DFT results

| formula | symmetry | system | functional | remark | result |
|---|---|---|---|---|---|
| ordered In$_{0.5}$Al$_{0.5}$Se | #31 | - | DFT (PBEsol) | - | shear sound speed (polycrystalline) 2.031 km s⁻¹; elastic-constant Debye temperature T$_D$ 232.9 K |
| Ag5 Sn1 | #65 | - | EV93 | - | DOS near E$_F$ (about ±0.2 eV) 0.291 states/eV per atom |
| BaNiCu2 | R3m | - | SevenNet-0 (machine-learned potential) | - | K$_0$ 43 GPa |
| Al6 Fe1 Ge2 | #189 | (10-10) face, 5.8-Å-thick slab | DFT (PBEsol) | - | calculated band gap 0.00 eV |
| Ca2 Cl1 N1 | #194 | (11-20) face, 3.6-Å-thick slab | HISS | - | calculated smallest valence-to-conduction band gap at the same k-point 2.209 eV |
| Bi8 Hf1 In7 | #5 | well-separated dopants | vdW-DF-cx | doubtful: it includes the strain energy of another functional's geometry | pair binding energy (negative = bound) -0.171 eV |
| KAg2AlF6 | R-3 | Pb substituting for Al, 1 in 4 | DFT (r2SCAN) | - | total spin moment per cell 1 μ_B; maximum atom-resolved spin moment 0.164 μ_B |
| CdI2-type HfTe$_2$ | - | rhodium on the hafnium site, 1/9 substitution | rVV10 | - | DOS near E$_F$ (about ±0.4 eV) 0.259 states/eV per atom |
| Ge1 In5 | - | (010)-oriented film, about 8 Å thick, with tin in place of the outermost indium | hybrid DFT (HSE06) | - | calculated band gap 0.00 eV |
| CsAuCdSe2 | C2/m | neutral Au-on-Cd antisite, 30-atom cell | hybrid DFT (HSE06) | - | calculated largest energy gap near the Fermi level 2.091 eV; calculated energy separation between the highest filled and lowest empty states 0.000 eV |
| In4Ga4SeTe7 | Pm | neutral Ga vacancy (site 1 of 4), 32-atom cell | rVV10 | - | calculated energy separation between the highest filled and lowest empty states 0.000 eV |
| ScBi4SbTe9 | Cm | Pb substituting for Bi (site 3 of 4), 1 in 12 | HSE06+D3(BJ) | - | calculated largest energy gap near the Fermi level 0.882 eV; calculated energy separation between the highest filled and lowest empty states 0.000 eV |